Simulation summary

When NaScPd2 [No. 225] is calculated with GGA-PBE, the magnetization M is 0.00 μB per atom.
When SrTaAsS [No. 186] is calculated with r²SCAN, the magnetization M is 0.00 μB per atom.
We ran r2SCAN+rVV10 on SrPtAl [No. 129] and found that its magnetization M is 0.00 μB per atom.
We ran r2SCAN+rVV10 on YPd2Bi [No. 225] and found that its magnetization M is 0.00 μB per atom.
When PtGaSi [No. 166] is calculated with r²SCAN, the magnetization M is 0.00 μB per atom.
We ran GGA-PBEsol on zinc germanate [No. 122] and found that its magnetization M is 0.00 μB per atom.
We ran r2SCAN+rVV10 on HfSnBr6 [No. 148] and found that its magnetization M is 0.00 μB per atom.
When AuTiS2 [No. 187] is calculated with GGA-PBE, the magnetization M is 0.00 μB per atom.